reactant complex of the gas-phase ligand exchange Ti(N(CH3)2)3Cp + AlH3 → TiH(N(CH3)2)2Cp + AlH2(N(CH3)2), singlet state
functional: ωB97X-D3(BJ)
Al-N distance (bond that the reaction forms): 2.01 Å
Al-N Mayer bond order (bond that the reaction forms): 0.53

Al1 C1 Ti2 (P6_3/mmc), diffusion of interstitial hydrogen, at the energy maximum along the (001) in-plane migration path, 1 Al and 2 Ti around H
functional: r²SCAN
Bader charge of H: -0.92 e
Bader volume of H: 7.2 Å³

non-crystalline In–Ga–Zn oxide with [In]:[Ga]:[Zn] = 2:2:1, In atom (bonded to 5 O; 3.88 Å from the defect) at interstitial H (charge +1; as a hydroxyl; nearest metals In at 2.6 Å, In at 2.8 Å, In at 2.9 Å, In at 3.0 Å and Ga at 3.1 Å)
functional: LAK on r2SCAN geometries
remark: such values missed their lab check, which had only other elements; a learned potential made the glass
quadrupole coupling C_Q of ¹¹⁵In: -203 MHz

non-crystalline In–Ga–Zn oxide with [In]:[Ga]:[Zn] = 1:1:4, O atom (neighbours Ga at 1.92 Å (which has 4 O), Zn at 2.02 Å (4 O), Zn at 2.03 Å (3 O), Zn at 2.10 Å (5 O); 2.88 Å from the defect) at an O vacancy (charge +1; the missing O was bonded to 1 In and 3 Zn; nearest metals Zn at 1.7 Å, Zn at 1.9 Å, In at 2.1 Å, Zn at 2.5 Å and Ga at 3.6 Å)
functional: LAK on r2SCAN geometries
remark: not checked against measurements; a learned potential made the glass; it may ionize in a larger cell; this form is never the stable one in HSE06
isotropic ¹⁷O hyperfine coupling: -59.0 MHz
principal ¹⁷O hyperfine value (smallest in size): -50.9 MHz
principal ¹⁷O hyperfine value (middle in size): -51.4 MHz
principal ¹⁷O hyperfine value (largest in size): -74.8 MHz

a Si dangling bond (backed by three O) near the interface of SiO2 on Si(110), 4.3 Å into the amorphous SiO2 from interface 2, total charge 0, reaction: Si• + HF → Si-F + H
functional: HISS
remark: one path at one site in one model; the released atom ends up bonded, not free; may include a change elsewhere in the stack; the reactants have a lower arrangement; not checked against measurements
energy of the initial state relative to the neutral dangling bond alone and HF in the gas: 0.22 eV

gas-phase DI channel e⁻ + BF2Br → 2e⁻ + BFBr⁺ + F
functional: CCSD(T)//ωB97X-D3(BJ)
remark: not checked against measurements
thermochemical threshold energy at 0 K: 14.86 eV

the reaction AlHCl* → AlCl* + H* on Al-terminated RuAl(100)
functional: r2SCAN+rVV10//rev-vdW-DF2
remark: the same calculation in rev-vdW-DF2 missed its lab check
activation barrier from the adsorbed reactant: 1.16 eV

t-phase Hf0.5Zr0.5O2 (space group P42/nmc) with 6.25 cation% Sn, Hf15Zr15Sn2O64 SQS supercell, one configuration, matched to the polar phase's (001) plane at 0% biaxial strain, own lowest-energy orientation
functional: PBEsol
remark: the same calculation in r2SCAN+rVV10 missed its lab check
mean static permittivity (at fixed strain): 70.8
static permittivity normal to the film (at fixed strain, with its fourfold axis in the film's plane): 99.0
lowest principal static permittivity (at fixed strain): 18.5
middle principal static permittivity (at fixed strain): 91.4
highest principal static permittivity (at fixed strain): 102.3

a-SiO2 with a surface OH coverage of 4.1 per nm², reaction O-H* + HfCl4 → O-HfCl3* + HCl at a full inhibitor layer of dichlorodimethylsilane (bound by SiMe2Cl2 + H* → SiC2H6Cl* + HCl; 2.8 per nm²), 10 Pa gas pressure, 1.45 nm² cell
functional: transition-state theory on HSE06-D3(BJ)//r2SCAN+rVV10
remark: not checked against measurements; one patch of a glass that a learned potential made; the slab has a lower form; with estimated vibrations
log10 of the net rate per site in s⁻¹, ignoring competing reactions (150 °C): -2.4
log10 of the net rate per site in s⁻¹, ignoring competing reactions (250 °C): -2.1
log10 of the net rate per site in s⁻¹, ignoring competing reactions (350 °C): -1.8

the gas-phase dissociative ionization e⁻ + GaBr3(py) → GaBr3⁺ + pyridine + 2 e⁻, py: pyridine
functional: PBE0-D3(BJ)//ωB97X-D3(BJ)
remark: not checked against measurements
thermochemical threshold energy at 0 K: 11.62 eV

S_Mo defect in freestanding single-layer 2H-MoS2 at +4% biaxial strain
functional: r2SCAN+rVV10
remark: not checked against measurements
formation energy when neutral (from α-S and bcc Mo): 5.42 eV
formation energy when neutral (Mo-rich): 6.74 eV
formation energy when neutral (S-rich): 2.79 eV

gas-phase dissociative electron attachment e⁻ + AlH(OEt) → AlH + OEt⁻
functional: CCSD(T)//ωB97X-D3(BJ)
remark: not checked against measurements
thermochemical threshold energy at 0 K: 1.78 eV